Calculations on an O atom (bonded to 3 In and 1 Zn at 2.11 to 2.15 Å) in amorphous In-Ga-Zn oxide (In:Ga:Zn = 3:2:1) (defect-free, quenched sample 4) with HSE06 on r²SCAN geometries (remark: such values missed their lab check; a learned potential made the glass) yield a ¹⁷O quadrupolar coupling constant C_Q of 3.06 MHz.
Calculations on Liᵢ-C_{O} in monoclinic HfO₂ (#14) (charge 0, spin 1/2, on the O site with 4 Hf at a mean 2.20 Å, about C1 symmetry, nucleus: O with 4 Hf at 2.16 to 2.28 Å, 2.64 Å from the atom with the most spin) with DD-PBE0 on HSE06 geometries yield a ¹⁷O A_iso of -11.5 MHz, an electron–nuclear dipolar coupling constant T for ¹⁷O (A∥ = A_iso + 2T) of -5.41 MHz and an atomic spin population (Voronoi partitioning) of 0.032 electrons.
Calculations on the Re_4 cluster on α-cristobalite SiO₂(101) (2.4 OSiMe3/nm², 2.4 OH/nm²) (lowest-energy structure found, unreacted with the surface) with r²SCAN+rVV10 (remark: this method missed its lab check; may include a change of the surface itself; an atom lies within the surface; rests on an intact structure that is metastable against reacting with the surface) yield an energy per atom relative to the bulk metal of 4.35 eV, an energy released per atom on forming the adsorbed cluster from free gas-phase atoms (positive if exothermic) of 3.61 eV and an energy to split into supported clusters of 2 and 2 atoms of 5.39 eV.
Calculations on bulk BAs (F-43m) in which Ge substitutes for 6.25% of the As (N_Ge = 2.3×10²¹ cm⁻³) (periodically doped with neutral impurities, r2SCAN cell parameters from before doping, excluding SOC) with r2SCAN (remark: not checked against measurements) yield a Fermi level depth below the valence band maximum (undoped host, rigid-band approximation, same hole concentration) of 0.596 eV and a DOS at the Fermi level in the rigid-band approximation (undoped host, same hole density) of 6.4e+21 per eV per cm³.
Calculations on an O atom (neighbours Zn at 1.90 Å (which has 4 O), Zn at 2.02 Å (4 O), In at 2.21 Å (5 O), In at 2.56 Å (6 O)) in amorphous InGaZnO4 of low density (5.24 g/cm³) (defect-free, quenched sample 7, rearranged to a lower form, 1 eV broadening, energy scale calibrated to ZnO's measured peak) with r²SCAN with half a core hole (remark: not checked against measurements; a learned potential made the glass) yield an oxygen K-edge photoabsorption cross section at peak 1 of 2 of 1.11 Mb and an O K-edge absorption cross section at the 2nd of 2 peaks of 0.96 Mb.
With LAK on r²SCAN geometries, we obtain for an In atom (neighbours O at 2.01, 2.09, 2.09 and 2.11 Å; nearest metal In at 3.11 Å; 2.25 Å from the defect) at an O vacancy (charge +2; the missing O was bonded to 2 In and 2 Zn; nearest metals Zn at 2.1 Å, In at 2.3 Å, In at 2.3 Å, Zn at 2.4 Å and Zn at 3.5 Å) in non-crystalline In–Ga–Zn oxide with [In]:[Ga]:[Zn] = 2:1:3 (remark: such values missed their lab check, which had only other elements; a learned potential made the glass) a ¹¹⁵In quadrupolar coupling constant C_Q of 338 MHz and an asymmetry parameter of the nuclear quadrupole interaction of 0.76.
With PBEsol, we obtain for the band of the symmetric C-H stretch of CH3 bonded to Al and Rh (one mode per cell) at the reacting site before the step Cl* + AlMe2* → AlMe2Cl (earlier: AlMe2Cl monomer dissociates at its bond to Cl) on bare Rh(111) (1.0 nm² cell) (remark: such values missed their lab check in r2SCAN+rVV10) a harmonic normal-mode frequency of 2861 cm^-1.
With harmonic transition-state theory on rev-vdW-DF2, we obtain for the reaction AlI3* + CuI* → AlI4* + Cu* on Al/Cu-terminated η2-CuAl(001) (axes b < c < a) (remark: this method missed its lab check on barriers; only an estimate, as no saddle converged; further bonds break past the saddle) a log10 of the site-normalized forward rate constant in s⁻¹ at unit coverages, 200 °C of 2.1, a log10 of the site-normalized forward rate constant in s⁻¹ at unit coverages, 300 °C of 4.0, a log10 of the site-normalized forward rate constant in s⁻¹ at unit coverages, 400 °C of 5.3 and a 300 °C reverse rate constant per site at unit coverages, log10(k/s⁻¹) of 7.2.